Computed values

Task: estimate the r²SCAN result for LaYCrN₄ (#11).
Answer: La 5d orbital occupancy per atom 1.3, La 5d-band center vs. VBM (occupied states) -2.42 eV, La 4f orbital occupancy per atom 0.2, La 4f-band center vs. VBM (occupied states) -1.54 eV, Y 4d orbital occupancy per atom 1.3 and Y 4d-band center vs. VBM (occupied states) -2.34 eV

Q: What does r2SCAN+U give for AgVF₅ (#15)?
A: The highest spin moment in any atom-centred sphere is 0.78 μ_B, the average spin splitting within 1 eV below the valence band maximum is 0.005 eV, the mean spin-splitting energy over the first 1 eV of the unoccupied bands is 0.008 eV and the total energy of the lowest non-AM ordering minus that of the lowest AM ordering is 0.0 meV per magnetic atom.

Q: What does r2SCAN+rVV10 give for Ni2IrTe6 (C2/m)?
A: The stiffness coefficient c46 is -6.4 GPa.

Task: estimate the r²SCAN result for Ag₂CuSb (#123).
Answer: ΔHf 0.13 eV per atom

Task: estimate the r2SCAN with spin–orbit coupling result for AgMnSe₂ (#164).
Answer: magneto-crystalline anisotropy energy density K_MCA -0.88 MJ/m³, MAE -0.44 meV per magnetic atom and magnetic polarization J (spin only) 0.57 T

Q: What does r2SCAN shifted to the HSE06 gap with spin–orbit coupling give for Ag2PbMgCl6 (R3)?
A: The direct absorption onset at α = 1 μm⁻¹ is 3.98 eV, the calculated E_onset − Eg is 0.11 eV, the direct absorption onset at α = 10 μm⁻¹ is 4.37 eV, the direct-transition absorption coefficient α(589 nm) is 0.00 per μm and the theoretical maximum power conversion efficiency of a 0.5 μm thick solar cell from direct absorption is 0.0 %.

Q: What does r2SCAN shifted to the HSE06 gap give for BaSrCaSeO₆ (#216)?
A: The static refractive index n(0) is 1.89, the electronic part of the relative permittivity (εel) is 3.56, the index of refraction n for 589 nm light is 1.91, the constringence is 50, the direct absorption onset at α = 1 μm⁻¹ is 5.27 eV and the calculated E_onset − Eg is 0.80 eV.

Q: What does r²SCAN give for Ta₂Cr₃Si (#194)?
A: The g(EF) is 0.31 per eV per atom.

Task: estimate the r²SCAN result for WMnCo2 (P4/mmm).
Answer: μ_W 0.12 μ_B, μ_Mn 3.56 μ_B and μ_Co 1.59 μ_B

Q: What does r2SCAN+U+rVV10 give for KBaMnCl5 (C2/c)?
A: The electron mass in a direction 12° away from the perpendicular to the b–c plane is 0.45 m₀, the electron effective mass along the b axis is 0.47 m₀ and the electron effective mass in a direction tilted 12 degrees from the c axis is 0.52 m₀.

Task: estimate the r2SCAN+rVV10 result for Ag₁₄Mg₂Te₉ (#2).
Answer: mean Bader effective charge QB of Ag 0.15 e, mean Bader effective charge QB of Mg 1.62 e and mean Bader effective charge QB of Te -0.59 e

Task: estimate the r2SCAN shifted to the HSE06 gap result for PrC6N9 (Cmcm) (remark: 4f levels left out).
Answer: direct absorption onset at α = 1 μm⁻¹ 5.23 eV, calculated E_onset − Eg 0.37 eV, direct absorption onset at α = 10 μm⁻¹ 5.52 eV, direct-transition absorption coefficient α(589 nm) 0.00 per μm and theoretical maximum power conversion efficiency of a 0.5 μm thick solar cell from direct absorption 0.0 %

Task: estimate the r2SCAN+rVV10 result for Cs₈O₃Br₂ (#12).
Answer: ΔHf -1.43 eV per atom

Task: estimate the r2SCAN+rVV10 result for RbLiBe₂Cl₆ (#148).
Answer: NN Be–Cl separation 1.92 Å, NN Li–Cl separation 2.57 Å and NN Rb–Cl separation 3.24 Å

Q: What does r²SCAN give for Sc4GeSiC (Cmcm)?
A: The plasma frequency is 1.27 eV, the √⟨v_F²⟩ is 3.80 ×10⁵ m/s, the ρ·λ is 128 ×10⁻¹⁶ Ω m², the minimum plasma frequency is 1.12 eV, the highest plasma frequency ωp in any direction is 1.49 eV and the ρλ along the most favorable axis is 105 ×10⁻¹⁶ Ω m².

Q: What does r2SCAN+rVV10 give for RbKHgBr₄ (#11)?
A: The electron effective mass along the b axis is 0.46 m₀, the electron effective mass along c is 0.54 m₀ and the effective electron mass along a* is 0.72 m₀.